Simulation summary

| crystal | space group | system | method | remark | result |
|---|---|---|---|---|---|
| cyclo[C(C(C)(CH$_3$))CCC(CH$_2$)CHCH](ads) → cyclo[C(C(C)(CH$_3$))CCC(CH)CHCH](ads) + H(ads) on Ru(0001) | - | - | optB88-vdW//rev-vdW-DF2 | not checked against measurements | ΔE$_{rxn}$ (species adsorbed separately) 0.46 eV |
| the gas-phase dissociation ScFCl2⁺ → ScCl2⁺ + F | - | - | ωB97M-V//ωB97X-D3(BJ) | not checked against measurements | E$_{diss}$ at 0 K 2.95 eV |
| Zr on W's site beside a vacancy of Se in free-standing monolayer 2H-WSe2 | - | - | rev-vdW-DF2 | a lower bound, as the guest's own compounds aren't counted; not checked against measurements | neutral-state formation energy at W-rich chemical potentials, with hexagonal close-packed zirconium as the Zr source 0.83 eV; neutral-state formation energy at Se-rich chemical potentials, with hexagonal close-packed zirconium as the Zr source 0.09 eV |
| YNiGa | No. 62 | r2SCAN structure, axes b < a < c | r2SCAN+SOC + Boltzmann transport with a constant mean free path | not checked against measurements | three-axis-averaged transverse orbital Δρ/ρ(0) at Bℓ = 100 T nm (ℓ the mean free path) 3.0 %; three-axis-averaged transverse orbital Δρ/ρ(0) at Bℓ = 1000 T nm (ℓ the mean free path) 60 %; orbital magnetoresistance with field parallel to current (average of three axes, B times mean free path = 100 T nm) 1.2 %; orbital magnetoresistance with field parallel to current (average of three axes, B times mean free path = 1000 T nm) 22 % |
| initially bare monoclinic HfO2(-111), then modified (O replaced by 2 Br: 0.8 per nm²) | - | recoil ejection of Br from the surface, kick along the outward normal to the Br atom, which has 2 Br-Hf bonds to the surface and lies 0.20 Å below the highest atom, 1.31 nm² cell at 0 K | RPBE on r2SCAN geometries | not checked against measurements | frozen-geometry removal energy E$_{rem}$ of neutral Br 4.52 eV |
| MIM structure with a monoclinic HfO$_2$(001) dielectric and TiN(111) electrodes | - | Ti atom (bonded to 3 N at 2.10 to 2.11 Å and 2 O at 2.25 to 2.26 Å; in the electrode's outer plane) in a stack | r2SCAN meta-GGA | one small model of the interface | ground-state QTAIM charge of Ti 1.24 e |
| gaseous Re(OH) | - | name: hydroxorhenium | B2GP-PLYP-D3(BJ)//ωB97X-D3(BJ) | not checked against measurements | vertical IE 7.85 eV; adiabatic ionization energy 7.80 eV; electron affinity (vertical) 0.48 eV; adiabatic electron affinity (AEA) 0.68 eV; VDE of the anion 1.05 eV |
| W(001)/Hf$_{0.5}$Zr$_{0.5}$O$_2$ (orthorhombic)/W(001) + 6.0 O/nm² | - | W atom (bonded to 1 O at 1.85 Å and 7 W at 2.66 to 3.20 Å; in the electrode's outer plane that the polarization points away from) in a stack | LAK ΔSCF on r2SCAN geometries | atoms' shifts narrowly missed their lab check; one small model of the interface; the stack has a lower, rebuilt form | W 4f7/2 BE (vs. E$_F$, calibrated to one measured line) 31.39 eV; W 4f CLS vs. mean BE inside the electrode 0.36 eV |
| S at the coincidence boundary between Cu (111) and 3C-SiC ($\bar{1}$$\bar{1}$$\bar{1}$) terminated by C | - | most stable site, one solute atom per 0.72 nm², matched at 13:9 surface cells, rotated by 13.9°, SiC strained by -1.4% and -1.4% | r2SCAN meta-GGA | an idealized interface, with no sites tried inside the SiC | shortest S–C interatomic distance involving the solute 1.80 Å; Bader partial charge of the S impurity atom -0.44 e; magnetic moment of the S solute (Hirshfeld) 0.00 Bohr magnetons; volume of the Voronoi polyhedron around the S solute 11.8 Å^3 |
| otherwise bare AlN(10$\bar{1}$0) slab with adsorbed ethanethiol | - | coverage 1.08 per nm², intact | HSE06-D3//r2SCAN+rVV10 | not checked against measurements; at best metastable, as a reacted form is lower in r2SCAN+rVV10 | energy of adsorption, negative when adsorption is favorable -1.55 eV |
| gaseous IrO2I | - | name: iododioxoiridium | ωB97X-D3(BJ) | - | Hirshfeld charge of the iridium atom 0.47 e; Hirshfeld charge q(O) per atom -0.22 e; Hirshfeld charge of the iodine atom -0.03 e |
| hydroxylated cubic bixbyite In$_2$O$_3$(111) (3.4 bridging OH/nm²) | - | surface In atom (bonded to 5 O; 1.7 Å below the surface's top heavy atom; one of 3 alike) | r2SCAN ΔSCF on r2SCAN+rVV10 geometries | - | ΔE$_B$(In 3d5/2) relative to the substrate line 0.53 eV; initial-state In 3d5/2 chemical shift referenced to the substrate signal 0.49 eV; final-state contribution to the In 3d5/2 core-level shift relative to the substrate peak 0.04 eV |
| the reaction H2O* → OH* + H* on Mo(110) precovered with 8.0 O per nm² | - | 1.12 nm² cell | harmonic transition-state theory on optB88-vdW//rev-vdW-DF2 | the same calculation in rev-vdW-DF2 missed its lab check on clean surfaces' barriers; the barrier may be too high, as the path starts above the reactants' lowest state; any barrier to entering the layer is left out | log10 of the probability of reaction per impinging gas molecule at 300 °C, provided the layer does not block it -2.4 |
| amorphous InGaZnO$_4$ with a low mass density of 5.53 g cm⁻³ | - | Ga atom (bonded to 5 O at 1.84 to 2.27 Å), defect-free, quenched sample 1 | r2SCAN meta-GGA | such values missed their lab check; a learned potential made the glass | C_Q(⁷¹Ga) -20.7 MHz; η (EFG) 0.56 |
| F atom loss from gas-phase MnF$_3$⁻ to give MnF$_2$⁻ | - | - | ωB97M-V//ωB97X-D3(BJ) | not checked against measurements | E$_{diss}$ at 0 K 5.39 eV |
| bare Co(0001) | - | C atom (in CH3S; bonded to 3 H and S) of reacted MeSH (split into CH3S (on Co) and H (on Co)), coverage 1.19 per nm² | r2SCAN on r2SCAN+rVV10 geometries | other products may be lower | ground-state QTAIM charge of C -0.11 e; Bader atomic charge q(C) in the core-hole final state, hole charge counted -1.09 e; increase in the adsorbate's Bader electron population with the core hole (an overestimate of the charge transfer) 0.69 |
| an isolated pair of neutral K and Ta atoms | - | lowest electronic state found | scalar-relativistic r2SCAN | - | splitting between the two lowest-energy electron configurations found (R = 2.6 Å) 0.26 eV; splitting between the two lowest-energy electron configurations found (R = 2.8 Å) 0.27 eV |
| Si(110) covered with hydrogen except at the reacting site | - | band of the twist of SiH2 bonded to two Si (mixed with the rock of SiH3 bonded to Si; one mode per cell) at the reacting site before the step Si2H5* → SiH* + SiH4(g) (at two bonded surface atoms (Si-Si2H5 and Si-H)), 1.3 nm² cell | GGA-PBEsol | not checked against measurements | infrared intensity I$_⊥$ (per cell, field perpendicular to the surface plane) 5.2 km/mol |
| 4H-SiC | P63mc | Ag on Si's site, 4H polytype, hexagonal (h) Si site, neutral, 3 unpaired electrons, 1e20 defects/cm³, averaged over directions | r2SCAN + T-matrix and Boltzmann transport | this method missed its lab check; leaves out scattering by the defect's spin or reorientation | k$_L$ (T = 200 K) 236 W/mK; k$_L$ (T = 400 K) 123 W/mK; k$_L$ (T = 600 K) 87.5 W/mK |
| elementary step CH$_3$N* → CH$_2$N* + H* at the Hf/N-terminated (100) surface of HfN | - | - | rev-vdW-DF2 | this method missed its lab check; the program warned about an electronic state | reaction barrier measured from the adsorbed reactant 0.50 eV |
| two-atom system of uncharged Ne and Bi in free space | - | lowest electronic state found, classical scattering by the repulsive part of the potential, by centre-of-mass energy | scalar-relativistic PBE0 | not checked against measurements | momentum-transport cross section for collisions at 100 eV 3.80 Å²; momentum-transport cross section for collisions at 300 eV 2.31 Å²; momentum-transport cross section for collisions at 1000 eV 1.17 Å²; momentum-transport cross section for collisions at 3000 eV 0.578 Å² |
| Si4O5N2 on Si(001) | - | interstitial H (charge -1; 4.2 Å into the amorphous Si4O5N2 from the interface; nearest its centre are H at 0.0 Å, Si at 1.5 Å and H at 1.6 Å) in a stack | PBEsol on HSE06 geometries | atoms' shifts narrowly missed their lab check; one small model of the interface | change in initial-state O 1s binding energy caused by the defect at one atom 4.3 Å from its centre -0.51 eV |
| zinc-blende InP | - | H$_\text{i}$–Be$_\text{In}$ complex, charge 0, C3v symmetry | PBEsol at r2SCAN's lattice | further local modes may be missing | H–P bond length at the defect (64-site supercell, single k-point) 1.441 Å; Be–H bond length at the defect (64-site supercell, single k-point) 2.034 Å |
| ZrAl | Cmcm | Al vacancy | PBEsol + dilute-defect thermodynamics | not checked against measurements; it's magnetic in only some functionals | effective defect formation energy in the stoichiometric compound at low temperature 2.19 eV |